DD-RSH-CAM run on MgAl2O4 spinel, interstitial tungsten (remark: the guest may have taken a host atom's site) finished: nearest-neighbour W–O distance, charge state +6 = 1.81 Å, nearest-neighbour W–O distance, charge state +5 = 1.82 Å